Calculated properties

a shorted capacitor of tetragonal (P4mm) PbTiO3 (001) between SrO-ended SrRuO3(001) electrodes, 17 cation planes thick, ending in TiO2, cubic perovskite SrRuO3 strained to fit the film, abrupt single-domain model, with Hf in place of all the outermost cations at its top interface, polarized away from the top interface by r²SCAN+rVV10 (remark: not checked against measurements; carriers spilled into the film in r2SCAN+rVV10, so barriers and fields reflect a pinned band edge, not the interface) -> out-of-plane polarization in the film's middle as a share of the bulk's 71 %
bare α-Al2O3(0001), surface O atom (bonded to 5 Al; 2.2 Å below the adsorbate-free surface's top heavy atom; one of 3 alike) beside reacted SiH3Cl (split into SiH3 (on O) and Cl (on Al)), coverage 0.73 per nm² by PBEsol ΔSCF on r²SCAN+rVV10 geometries (remark: its lab check passed, but had no case like this; other products may be lower) -> core-level O 1s binding energy (from the vacuum level of the adsorbate-free surface, calibrated to one measured line) 535.97 eV, core-level O 1s binding-energy shift (relative to the substrate's own line) 0.50 eV
Pt(MeCp)(CH3)3 adsorbed on Pt(111) by optB88-vdW//rev-vdW-DF2 (remark: the same calculation in rev-vdW-DF2 missed its lab check) -> adsorption energy (negative if bound) -1.49 eV, formation energy (against Pt(s), CH4(g) and H2(g)) 8.25 eV
gas-phase reaction SiCl2(CH3)2 → SiCl2CH3 + CH3 by r²SCAN-D4//PBE0-D3(BJ) (remark: not checked against measurements) -> reaction enthalpy at 298 K 359.8 kJ/mol